Simulation summary

cubic Lu₂Pb₂O₇ (lutetium lead oxide) (Fd3̄m)
functional: DFT-PBEsol
median of the optical transition energies: 6.232 eV

cubic Cs₂AuRhCl₆ (cesium gold rhodium chloride) (Fm3̄m)
functional: rSCAN
median of the optical transition energies: 2.096 eV

AuRhO2 (R-3m), +3.6% shear strain between [1-100] and [0001]
functional: DFT-PBEsol
median of the optical transition energies: 2.657 eV
strain energy E_s: 1.656 meV atom⁻¹
shearing stress: 1.184 GPa

La2Si2O7 (C2/m), at 10 GPa
functional: TASK
median of the optical transition energies: 12.98 eV

Ca3In2O6 (I4/mmm), on the lattice of Sr3In2O6
functional: DFT-PBEsol
median of the optical transition energies: 6.375 eV

SrPbMgH6 (P3m1)
functional: DFT-PBEsol
median of the optical transition energies: 4.008 eV

monoclinic AuCl₃ (gold chloride) (P2₁/c), [001], [010] shear strain component = +3%
functional: OFR2
median of the optical transition energies: 4.153 eV

Sb2STe2 (P2/m), +2% uniaxial strain along [010]
functional: HLE17
median of the optical transition energies: 2.037 eV

K2PdBr3Cl (Amm2)
functional: DFT (r2SCAN)
median of the optical transition energies: 8.325 eV

trigonal NaAlW₂O₈ (sodium aluminum tungsten oxide) (P3̄m1)
functional: DFT (r2SCAN)
median of the optical transition energies: 8.674 eV

monoclinic HCl₃ (P2₁/m)
functional: rev-vdW-DF2
median of the optical transition energies: 9.674 eV

rhombohedral Sn₃In₃SrBa₂H₃ (R3)
functional: DFT (r2SCAN)
median of the optical transition energies: 2.588 eV

trigonal H₂Ca₂O₃ (P3̄m1)
functional: HSE06+BSE
median of the optical transition energies: 8.984 eV

tetragonal SnCs₂Cl₄I₂ (I4/mmm)
functional: DFT (LDA)
median of the optical transition energies: 6.996 eV

alpha-CO, -1.2% [001] uniaxial strain
functional: DD-RSH-CAM
median of the optical transition energies: 18.95 eV

NaGaTe2 (P-4m2), -0.5% biaxial strain in the (001) plane
functional: HSE06+BSE
median of the optical transition energies: 4.075 eV

β-PbO (Pbcm), +1% [010] uniaxial strain
functional: AK13
median of the optical transition energies: 6.078 eV

SrPbPI (Pmm2)
functional: rVV10
median of the optical transition energies: 3.374 eV

hexagonal MoSi₂, -0.5% [112̄0] uniaxial strain
functional: DFT (r2SCAN)
median of the optical transition energies: 3.324 eV
strain energy E_s: 0.440 meV atom⁻¹
uniaxial stress σ (positive in tension): -2.019 GPa

orthorhombic BiF₃ (bismuth fluoride) (Cmcm)
functional: rev-vdW-DF2
median of the optical transition energies: 7.738 eV

trigonal AgRbSiCl₆ (P312)
functional: DFT-PBEsol
median of the optical transition energies: 8.983 eV

cubic LiBa₄Bi₃O₁₂ (lithium barium bismuth oxide) (Im3̄m)
functional: DFT-PBEsol
median of the optical transition energies: 6.129 eV

orthorhombic HfGeO₄ (Cmmm), (100) biaxial strain, ε = -3.6%
functional: DFT-PBEsol
median of the optical transition energies: 9.624 eV
strain energy E_s: 53.67 meV atom⁻¹
average in-plane stress (tensile positive): -23.08 GPa

tetragonal AlYO₂S (P4mm), -3.6% equibiaxial strain in (001), other strain components zero
functional: DFT-PBEsol
median of the optical transition energies: 7.876 eV
strain energy E_s: 47.21 meV atom⁻¹
average in-plane stress (tensile positive): -15.61 GPa

rhombohedral HfOI₂ (R3m), at a pressure of 0.5 GPa
functional: rev-vdW-DF2
median of the optical transition energies: 4.540 eV

monoclinic Mg₂ZnCdO₄ (magnesium zinc cadmium oxide) (C2/m)
functional: B1WC
median of the optical transition energies: 10.47 eV

orthorhombic Cd₂Mg₂S₃Se (Pmm2)
functional: DFT-PBEsol
median of the optical transition energies: 5.873 eV

Mg2ZrTiO6 (R3), +2% biaxial strain in the (11-20) plane
functional: DFT-PBEsol
median of the optical transition energies: 6.950 eV
strain energy E_s: 7.182 meV atom⁻¹
average in-plane stress (tensile positive): 5.472 GPa

rhombohedral LiKPb₂Cl₆ (lithium potassium lead chloride) (R3), cell parameters taken from LiAgPb₂Cl₆
functional: DFT-PBEsol
median of the optical transition energies: 6.537 eV

tetragonal Sr₂SnO₄ (strontium tin oxide) (P4₂/ncm), +1% [001] uniaxial strain
functional: DFT-PBEsol
median of the optical transition energies: 8.377 eV
strain energy E_s: 0.630 meV atom⁻¹
uniaxial stress σ (positive in tension): 1.482 GPa

trigonal SrSbAsO₆ (P312)
functional: hybrid DFT (HSE06)
median of the optical transition energies: 11.97 eV

rhombohedral CsBrF₆ (R3̄m)
functional: DFT (r2SCAN)
median of the optical transition energies: 7.726 eV